{"formula": "orthorhombic BaSi2", "case": "Na_{Si} center (site 2 of 3), 1 in 16", "xc": "evGW0@r²SCAN", "remark": "doubtful", "theoretical largest energy gap near the Fermi level [eV]": 0.392, "theoretical energy gap between occupied and unoccupied states [eV]": 0.392, "measured": "undoped BaSi2 (orthorhombic BaSi2 type, Pnma): band gap 1.3 eV (300 K, indirect)"}
{"formula": "monoclinic AsCd3Se3Te5Zn6", "sg": "Cm, no. 8", "case": "far pair", "xc": "GGA-PBEsol", "theoretical largest energy gap near the Fermi level [eV]": 0.501, "theoretical energy gap between occupied and unoccupied states [eV]": 0.000}
{"formula": "LaRuFeP2", "sg": "I-4m2", "case": "(100) surface, 5.9 Å film", "xc": "HSE", "density of states within about 0.2 eV of the Fermi energy [states/eV per atom]": 0.375}
{"formula": "orthorhombic Al4CoTi", "sg": "Amm2, no. 38", "case": "(010) surface plane, 9.8 Å film", "xc": "GGA-PBEsol", "theoretical bandgap [eV]": 0.00}
{"formula": "tetragonal Ga2IrTi5", "sg": "I4/mmm, no. 139", "case": "(100) surface plane, 11.3 Å film", "xc": "DFT-LDA", "vacuum work function [eV]": 4.38}
{"formula": "rhombohedral BiO12Sc6", "sg": "R-3, no. 148", "case": "neutral Bi_{i} center, 38-atom cell", "xc": "HSE", "remark": "doubtful: the average over energy may be far from the value at the Fermi level itself, and can even change the other way", "density of states within about 0.4 eV of the Fermi energy [states/eV per atom]": 0.066}
{"formula": "rhombohedral Al2PtSr", "sg": "R-3m, no. 166", "xc": "r²SCAN+rVV10", "density of states within about 0.4 eV of the Fermi energy [states/eV per atom]": 0.580}
{"formula": "FePt3", "sg": "P63/mmc", "case": "neutral Pt vacancy, 24-atom cell", "xc": "r²SCAN+rVV10", "density of states within about 0.4 eV of the Fermi energy [states/eV per atom]": 0.727, "spin polarization near the Fermi level [%]": -14.51, "maximum atom-resolved spin moment [μB]": 3.558}
{"formula": "Sr2AgZn", "sg": "P4/mmm", "case": "(110) surface, 8.2 Å film", "xc": "HSE12", "remark": "doubtful", "density of states within about 0.2 eV of the Fermi energy [states/eV per atom]": 0.582}
{"formula": "L12 GeNi3", "xc": "r²SCAN", "unit-cell parameter a [Å]": 3.534, "measured": "a = 3.556 Å (Cu3Au type)"}
{"formula": "Rb2NaIrCl6", "sg": "P-3m1", "case": "(11-20) surface, 14.0 Å film", "xc": "HSEsol", "ionisation energy [eV]": 6.37}
{"formula": "tetragonal As4GaIn3", "sg": "P-4m2, no. 115", "xc": "r²SCAN", "unit-cell parameter a [Å]": 4.239, "lattice parameter c [Å]": 24.04}
{"formula": "H-phase AlCTi2", "case": "Sn_{Al} center, 25% Sn", "xc": "GGA-PBEsol", "density of states within about 0.4 eV of the Fermi energy [states/eV per atom]": 0.391}
{"formula": "tetragonal AlNbNi2", "sg": "P4/mmm, no. 123", "case": "(110) surface plane, 5.9 Å film", "xc": "HISS", "vacuum work function [eV]": 4.36}
{"formula": "trigonal HgMgTe4Zn2", "sg": "P3m1, no. 156", "case": "(11-20) surface plane, 4.4 Å film", "xc": "GGA-PBEsol", "electron affinity χ [eV]": 3.23}
{"formula": "hexagonal MoS2Se2V", "sg": "P-6m2, no. 187", "xc": "r²SCAN+D3(BJ)", "density of states within about 0.4 eV of the Fermi energy [states/eV per atom]": 0.310, "spin polarization near the Fermi level [%]": -25.57, "maximum atom-resolved spin moment [μB]": 1.034}
{"formula": "hexagonal Ba3C3N3Rh", "sg": "P63/m, no. 176", "case": "(0001) surface plane, 5.7 Å film", "xc": "optPBE-vdW", "vacuum work function [eV]": 2.22}
{"formula": "tetragonal BaGaZn3", "sg": "I4mm, no. 107", "case": "(100) surface plane, 4.5 Å film", "xc": "HSE", "vacuum work function [eV]": 2.81}
{"formula": "tetragonal Cd2Hg2Se5Zn", "sg": "I-4m2, no. 119", "case": "(100) surface plane, 8.5 Å film", "xc": "HSE", "ionisation energy [eV]": 5.95}
{"formula": "cubic GeV", "sg": "P213, no. 198", "case": "(001) surface plane, 7.2 Å film", "xc": "r²SCAN", "surface energy per unit area [J/m2]": 1.67}
{"formula": "tetragonal Cu2Sc3", "sg": "P4/mmm, no. 123", "xc": "GGA-PBEsol", "atomic volume [A^3/atom]": 18.0}
{"formula": "monoclinic Ca6SeTe5", "sg": "C2/m, no. 12", "case": "Bi_{Te} center (site 1 of 3), 1 in 20", "xc": "HSE", "total magnetic moment per cell [μB]": 1, "maximum atom-resolved spin moment [μB]": 0.331}
{"formula": "tetragonal Ir4Mg", "sg": "I4/m, no. 87", "case": "(110) surface plane, 8.6 Å film", "xc": "HSEsol", "vacuum work function [eV]": 5.27}
{"formula": "tetragonal La3N6Ta2", "sg": "I4/mmm, no. 139", "case": "(101) surface plane, 11.9 Å film", "xc": "HISS", "density of states within about 0.2 eV of the Fermi energy [states/eV per atom]": 0.104}